First-principles data

GGA-PBEsol predicts that MgCdSi2SbP3 (P1, No. 1) has a direction-averaged hole mass mh (harmonic mean) of 0.274 m₀, a GH of 30.87 GPa, an E_VRH of 80.49 GPa, a highest phonon frequency at q = 0 for the cell used in the calculation of 467.2 cm-1, an excess enthalpy over a mechanical mixture of I-4 MgCdSi2P4 and I-4 MgCdSi2Sb4 of 28.03 meV per atom and a Poisson's ratio (Voigt–Reuss–Hill average) of 0.304.
LDA predicts that MgTiRhIn (F-43m) has a direction-averaged hole mass mh (harmonic mean) of 0.923 m₀, a GH of 41.60 GPa, an E_VRH of 113.7 GPa, a c11 of 163.9 GPa and a c12 of 131.5 GPa.
GGA-PBEsol predicts that Ga2AlPAs2 (I-4m2, No. 119) has a direction-averaged hole mass mh (harmonic mean) of 0.172 m₀, a GH of 44.62 GPa, an E_VRH of 111.7 GPa, a c11 of 143.1 GPa and a c12 of 27.47 GPa.
rev-vdW-DF2 gives Ba2SrCaBi2Br2 (R3m) (remark: doubtful) a direction-averaged hole mass mh (harmonic mean) of 1.223 m₀.